| Crystal | Symmetry | Method | Result |
|---|---|---|---|
| K$_2$Zr$_2$O$_5$ | C2/m, #12 | DFT-PBEsol | calculated band gap 3.82 eV |
| K$_2$HgGeSe$_4$ | I$\bar{4}$2m, #121 | DFT-r2SCAN | electron band mass 0.45 m_e |